Computed values

Zr4Al (I4/m); WC; N(E) within ~0.2 eV of EF: 1.269 states/eV per atom
Ag2ZnSiS4 (Pmn21), +2% biaxial strain in the (001) plane; DFT-r2SCAN; longest center-to-vertex distance in the S coordination polyhedron: 2.598 angstrom; strain perpendicular to the (001) plane: -1.506 %
cubic NaLi2P (Fm-3m); DFT-r2SCAN; electron band mass: 0.32 mₑ
tetragonal Fr2CuCl5 (P4/mmm); DFT-PBEsol; magnetic moment per atom: 0.09 μ_B/atom
rhombohedral ZnGaAsS (R3m), lattice parameters set to CdGaAsS values; DFT-r2SCAN; nearest-neighbor distance averaged over all atoms: 2.473 angstrom; mean bond length between the Zn site and its 4 nearest neighbours: 2.511 angstrom
tetragonal Cs2AuCdI (P4/nmm); DFT-PBEsol; mean atomic volume: 44.9 Å^3/atom
InNiF6 (R-3), +3% uniaxial strain along [0001]; DFT-r2SCAN; largest on-site spin moment: 2.247 Bohr magnetons; strain energy: 2.305 meV atom⁻¹; stress along the uniaxial loading direction (positive for tension): 2.024 GPa
monoclinic SnHfSi2O8 (P2/m); DFT-r2SCAN; volumetric mass density: 6.675 g/cm³; nearest-neighbor distance averaged over all atoms: 1.838 angstrom; unit cell dimension a: 4.506 angstrom; b-axis length: 2.950 angstrom; length of lattice vector c: 9.011 angstrom; lattice angle β of the conventional cell: 91.61 °
hexagonal SrPtO3 (P6322); r²SCAN+D3(BJ); average high-frequency dielectric constant: 4.327; static refractive index n(0) averaged over directions: 2.080; ne − no: 0.581
La3SbTe2 (Immm); DFT-r2SCAN (remark: without LO-TO splitting); highest-frequency Γ mode without LO–TO splitting: 149 cm⁻¹
tetragonal CaMgBiH (P4/nmm); DFT-r2SCAN; softest optical mode frequency at q = 0 (negative if unstable): 66.85 cm⁻¹
hexagonal Ta3AlB8 (P6/mmm); PET-OMAD-S (machine-learned potential); incompressibility: 235 GPa